[PBE+D3(BJ)] InBAsSb (space group R3m, rhombohedral): formation energy = 0.25 eV atom⁻¹